First-principles data

When In_Hf-Ti_Hf in baddeleyite-type HfO2 (ground-state structure at each charge state q) is calculated with r²SCAN (remark: the pair may not be bound; not checked against measurements), the relaxation volume at charge -2, Fermi level at the top of the valence band is 4.1 Å^3 and the relaxation volume in charge state -2 with the Fermi level at the conduction band minimum is 2.4 Å^3.

When the reaction AlMe2(OiPr) → AlMe(OiPr)* + Me* (dissociative adsorption) on clean a-InGaZnO4 slab (lateral cell size 1.16 nm²) is calculated with RPBE//r²SCAN+rVV10 (remark: r2SCAN+rVV10 missed its lab check on barriers; a lower path may exist; one patch of a glass that a learned potential made), the transition-state energy above the adsorbed reactants is 0.93 eV, the ΔE‡ relative to separated reactants is -0.74 eV and the activation energy of the backward reaction is 0.19 eV.

When a Zn atom (bonded to 4 O at 1.87 to 2.32 Å) in In-Ga-Zn oxide (amorphous, 1:3:6 metal atomic ratio) (melt-quench model no. 8, without defects) is calculated with r²SCAN with semicore states (remark: such values missed their lab check; a learned potential made the glass), the ⁶⁷Zn quadrupolar coupling constant C_Q is -35.8 MHz.

When Mn_Zr in ordered Hf0.5Zr0.5O2 [Cmmm, #65] (chemical potentials referenced to the elemental phases) is calculated with HSE (remark: a hybrid suits this metal reservoir poorly; not checked against measurements), the defect formation enthalpy with the Fermi energy at midgap is 5.35 eV, the most stable charge state with the Fermi level at midgap is -1 e, the formation energy at the VBM for charge state +3 is 5.46 eV, the formation energy at the VBM for charge state +2 is 5.54 eV, the formation energy at the VBM for charge state +1 is 5.67 eV and the formation energy at the VBM for charge state 0 is 6.16 eV.

We ran r²SCAN+rVV10 on perovskite-type CaTiO3 incorporating 1 Sc on the Ti sublattice and 1 H in the interstices per 8 formula units (minimum-energy configuration among those sampled, fully optimized, P1 symmetry, a ≤ b ≤ c in pseudocubic notation) (remark: this method missed its lab check; the cell is polar, so this may be a frozen ferroelectric's response) and found that its soft-mode frequency along the a axis is 131 1/cm, its frequency of the b-polarised soft phonon is 76 1/cm, its c-axis soft-mode frequency is 151 1/cm, its Δε_soft/ε_ion along a is 0.30, its b-axis soft-mode contribution normalized to the b-axis ionic dielectric constant is 0.71 and its fraction of the c-axis ionic permittivity due to the soft mode is 0.15.

When Zn on Ta's site in amorphous TaB2 (mean over sites) is calculated with r²SCAN (remark: a learned potential made the glass), the Bader effective charge of Zn, positive for electron loss is 0.59 e, the Bader volume of Zn is 10.6 Å^3, the magnetic moment of Zn is 0 μ_B and the NN distance around Zn is 2.17 Å.

We ran r²SCAN on magnesium on the silicon site paired with vanadium on the silicon site in 4H-SiC (4H polytype, charge -1, Cs symmetry, local vibrational mode: the 4th highest of 5, mostly of atoms other than the defect's Mg, in a phonon gap) (remark: the structure may be metastable in r2SCAN) and found that its kinetic energy fraction of the mode localized on a C neighbor at 2.10 Å from the defect Mg is 0.54, its proportion of the vibrational mode's kinetic energy localised on the magnesium of the defect is 0.05 and its fractional contribution to the mode kinetic energy from a C atom in the neighbourhood of the defect is 0.02.

When initially unpassivated ZrN(100) with fluorine adsorbed to an areal density of 9.5 atoms/nm² (A = 0.84 nm² per surface cell) is calculated with rev-vdW-DF2//r²SCAN+rVV10 (remark: a rebuilt layer, which a real surface needn't reach), the surface work function is 5.57 eV and the work-function difference, modified minus unmodified surface is 2.85 eV.

When an F atom (bonded to C; one of 2 alike) of intact adsorbed CF2 on clean Cu(111) surface (adsorbed at a surface density of 1.14 × 10¹⁴ per cm²) is calculated with r²SCAN on r²SCAN+rVV10 geometries, the Bader charge on F in the ground state is -0.67 e, the q_Bader(F) with the core hole (hole charge included) is 0.00 e and the number of electrons gained by the adsorbate on core-hole formation from Bader analysis, which overestimates the charge transfer is 0.76.

When the reaction of MoOCl3 with HCOOH to form MoO(HCOO)Cl2 and HCl in the gas phase is calculated with ωB97X-D3(BJ), the d(Mo-Cl) for the reacting bond of reactant 1 is 2.24 Å, the Mayer bond order (MBO) of the reactive Mo–Cl bond in the first reactant is 1.09, the q(Mo) (Hirshfeld, reactant 1) is 0.76 e, the r(H-O) for the reacting bond of reactant 2 is 0.97 Å and the MBO(H–O) for the reacting bond in the second reactant is 0.95.

When the gas-phase dissociative electron attachment e⁻ + IrCp(vtms)(CO) → IrCp(vtms)⁻ (rearranged) + CO (vtms: vinyltrimethylsilane) is calculated with PBE0-D3(BJ)//ωB97X-D3(BJ) (remark: not checked against measurements), the thermodynamic threshold (T = 0 K) is 1.55 eV.

When an O atom (bonded to 2 In and 1 Ga; 3.15 Å from the defect) at interstitial H (charge -1; as H on metal; nearest metals Zn at 1.7 Å, In at 1.8 Å, In at 2.6 Å, In at 3.3 Å and Ga at 3.7 Å) in In-Ga-Zn oxide (amorphous, 3:2:1 metal atomic ratio) is calculated with HSE06 on r²SCAN geometries (remark: such values missed their lab check; a learned potential made the glass; usually not the lowest form at this charge), the oxygen-17 quadrupolar coupling C_Q is 6.10 MHz.

We ran HSE on V_Si near the interface in SiO2/4H-SiC model 3, with SiO2 on both polar faces (SiO2 on Si-face 4H-SiC(0001), interface 1, 3.2 Å deep in the 4H-SiC, site with 4 C neighbours) (remark: one site in one model; this method missed its lab check) and found that its vertical (-1 → -2) level relative to the valence band maximum of 4H-SiC is 2.45 eV, its ionic relaxation energy in charge state -2 after a vertical transition from charge state -1 is 0.47 eV, its vertical (-2 → -1) level relative to the valence band maximum of 4H-SiC is 1.67 eV, its ionic relaxation energy in charge state -1 after a vertical transition from charge state -2 is 0.30 eV and its total mass-weighted displacement, -1/-2 is 1.2 amu^½ Å.

When an added oxygen atom in amorphous Ta50Si20N30 (one amorphous cell, bottleneck saddle of the minimum-barrier percolation path, Si 1.75 Å, Ta 2.05 Å, Ta 2.19 Å, Ta 2.21 Å nearby, zero-point energy excluded) is calculated with PBEsol on rescaled r²SCAN geometries (remark: not checked against measurements; a most stable site has a host atom moved to another place, and a lower one may have been missed; for H in metallic glasses such barriers are mostly above the measured ones; a learned potential made the glass), the activation energy for diffusion Q_d is 2.82 eV.

When Ti_B in zinc-blende BAs (M_tot = 1 μ_B at q = 0, M_tot = 2 μ_B at q = -1) is calculated with DD-r²SCAN, the acceptor ionization energy (0/−) is 1.32 eV and the E_CBM - E(0/−) is 0.56 eV.

We ran PBEsol on HSE06 geometries on Na_Al in α-Al2O3 [R-3c, #167] (charge 0, spin 1, about C1 symmetry, nucleus: Al with 6 O at 1.83 to 2.00 Å, 1.86 Å from the atom with the most spin, mean of 2 alike) and found that its ²⁷Al nuclear quadrupole coupling constant (NQCC) is -2.16 MHz and its ∫(ρ↑ − ρ↓) dV over the atom's Voronoi cell is -0.003 electrons.